First-principles data

Task: estimate the rev-vdW-DF2//r2SCAN+rVV10 result for the reaction Sc(OCH3)3* + 3 H* (on O) → Sc vacancy holding 3 H + Sc(OCH3)3(g) at a top Sc atom (originally bonded to 5 O) on clean bixbyite Sc2O3(111) (1.67 nm² supercell) (remark: not checked against measurements).
Answer: E_des(etch product) 5.32 eV

Task: estimate the r2SCAN+rVV10 result for perovskite CaTiO3 with 1 Bi for Ca and 1 Li for Ca in 8 formula units (lowest arrangement found, stress-free, space group Pm) (remark: not checked against measurements).
Answer: average bond length at the Ca sites 2.457 Å, shortest Ca bond length 2.295 Å, Ca-site ECoN 7.6, maximum displacement d_max of Ca from its ideal site 0.34 Å, average bond length at the Bi sites 2.452 Å and shortest Bi bond length 2.293 Å